First-principles data

Formula & System & Theory & Remark & Result \\
\hline
terbium-doped HfO$_{2}$ in the polar Pca2_1 phase, Tb on 6.25% of cation sites with compensating V_O on 1.56% of O sites & no applied stress, one quasirandom Hf$_{30}$Tb$_{2}$O$_{63}$ supercell, single-domain homogeneous reversal, Pbcm-mediated, O crossing from one side of the cation planes to the other & r2SCAN+rVV10 & this method missed its lab check; real films switch at far lower fields & intrinsic coercive field from the path's steepest slope (forward) 18.5 MV/cm; intrinsic coercive field from the path's steepest slope (backward) 17.9 MV/cm \\
the reaction IrCp(CO)2* → Ir(CO)2* + (Cp)* on Ir(100) & - & harmonic transition-state theory on optB88-vdW//rev-vdW-DF2 & the same calculation in rev-vdW-DF2 missed its lab check on barriers; an adsorbate's ring lies on the surface, and has nearly left its metal; it probably has a faster way to split & log10 of the forward rate constant in s⁻¹ (200 °C) 6.4; log10 of the forward rate constant in s⁻¹ (300 °C) 7.6; log10 of the forward rate constant in s⁻¹ (400 °C) 8.5 \\